Calculated properties

Crystal  Symmetry  Case  Theory  Remark  Result
orthorhombic WInO4 (010) surface  Cmmm  film 7.0 angstroms in thickness  HSE06  doubtful: it includes the strain energy of another functional's geometry  surface energy σ 0.8 J/m2
InSbTe2S  Cm  -  HSE06+D3(BJ)  doubtful: the cell and its end members may not have kept one structure  energy of mixing ΔE_mix (reference states: InSbS3 and InSbTe3, both in space group P3m1) 36.05 meV/atom
VCrFe  P4/nmm  -  TM  -  calculated band gap Eg 0.0 eV
orthorhombic ordered Ga0.5Al0.5N (010) surface  Pna21  film 12.6 angstroms in thickness  HSE06  -  E_vac − E_CBM 2.8 eV
monoclinic Ca2Pt2In  C2/c  -  PBEsol  -  cell volume per atom 22 Å³ per atom
ZrNbSn2Te7Se  Pm  -  MACE-MPA-0 (machine-learned potential)  doubtful: it includes the strain energy of another functional's geometry  energy of mixing ΔE_mix (reference states: ZrNbSn2Te8 and ZrNbSn2Se8, both in space group Pm) -8.063 meV/atom
hexagonal Ta2MoN3  P-62m  neutral vacant N site, periodic cell with 36 atoms  r2SCAN  -  average outward breathing displacement of the defect's nearest neighbours -0.033 Å; maximum change in position of a host atom 0.067 Å
monoclinic Ru2Co2NiSi10 (110) surface  C2/m  film 9.1 angstroms in thickness  HSE06  -  workfunction 4.9 eV
tetragonal CrNbCN  P4/mmm  neutral vacant C site, periodic cell with 32 atoms  HSEsol  -  total magnetic moment per cell 0.002 μ_B; largest on-site spin moment 2.711 μ_B
tetragonal LaPtAlSi2  I4mm  neutral Al-on-La antisite defect, periodic cell with 45 atoms  r2SCAN-L  -  average DOS within approximately ±0.4 eV of the Fermi level 0.360 states/eV per atom
Ta8Ru  I4/mmm  (100) surface, 9.7 Å film  PBEsol  -  average DOS within approximately ±0.2 eV of the Fermi level 0.997 states/eV per atom
tetragonal LaNbMnGe2  I-4m2  -  PET-OMat-S (machine-learned potential)  -  bulk modulus B0 85 GPa